At the r2SCAN on r2SCAN+rVV10 geometries level, a surface O atom (bonded to 2 Al, and to Al of the adsorbate; accepting an H bond from O; level with the adsorbate-free surface's top heavy atom; one of 2 alike) beside the adsorbed product of the step (O)2AlMe* + H2O → (O)2Al(OH)* + CH4 (earlier: AlMe3 monomer binds at O-H and loses Me as CH4, then the grafted group loses Me as CH4 to another O-H) on hydroxylated α-Al2O3(0001), with 15.3 bridging OH per nm² (coverage 0.73 per nm²) (remark: the product may have lower forms) shows a Bader charge of O (ground state) of -1.65 e, a Bader charge of O (with the core hole, counting its charge) of -0.93 e and a range of the initial-state O 1s shifts over the like atoms (highest less lowest) of 0.07 eV.
At the r2SCAN on r2SCAN+rVV10 geometries level, a surface O atom (bonded to 3 Hf, and to Hf of the adsorbate; 1.1 Å below the adsorbate-free surface's top heavy atom) beside the adsorbed product of the step O-Hf(C5H5)(NMe2)2* + O3 → O-Hf(C5H5)(NMe2)(NMeCH2-OOOH)* (earlier: HfCp(NMe2)3 binds at O-H and loses NMe2 as HNMe2) on OH-terminated m-HfO$_{2}$($\bar{1}$11) (terminal OH: 2.3 nm⁻², bridging OH: 2.3 nm⁻²) (surface coverage 0.76 nm⁻²) (remark: the product may have lower forms) shows a Bader charge of O (ground state) of -1.36 e and a Bader charge of O (with the core hole, counting its charge) of -0.83 e.
According to r2SCAN on r2SCAN+rVV10 geometries, a surface O atom (bonded to H and Si, and to Al of the adsorbate; level with the adsorbate-free surface's top heavy atom) beside intact adsorbed Al(OiPr)3 on (101) face of alpha-cristobalite SiO$_{2}$ carrying 4.9 hydroxyls per square nanometre as single silanols (surface coverage 0.61 nm⁻²) has a Bader charge of O (ground state) of -1.55 e and a Bader charge of O (with the core hole, counting its charge) of -1.08 e.
According to r2SCAN on r2SCAN+rVV10 geometries, an O atom (in ClMoO2; bonded to Mo; one of 2 alike) of the adsorbed product of the step N-H* + MoO2Cl2 → N-MoO2Cl* + HCl on NH$_{2}$/H-terminated Si(100)-(2×1) (one of each per dimer, all NH$_{2}$ on the same side of the dimer row) (surface coverage 0.85 nm⁻²) (remark: the product may have lower forms) has a Bader charge of O (ground state) of -0.86 e.